a-SiO2 with a surface OH coverage of 4.1 per nm², reaction O-H* + RuO4 → O-RuO3(OH)* at a full inhibitor layer of acetic acid (bound by AcOH + OH* → C2H3O2* + H2O; 3.4 per nm²), 1.45 nm² slab cell, gas phase at 10 Pa by transition-state theory on r2SCAN+rVV10 (remark: not checked against measurements; one patch of a glass that a learned potential made; the product can fall back, so it assumes a further step that takes 1 s; the slab has a lower form; with estimated vibrations) -> base-10 logarithm of the per-site net rate in s⁻¹ at 150 °C, assuming no competing reactions -24.8, base-10 logarithm of the per-site net rate in s⁻¹ at 250 °C, assuming no competing reactions -22.4, base-10 logarithm of the per-site net rate in s⁻¹ at 350 °C, assuming no competing reactions -20.7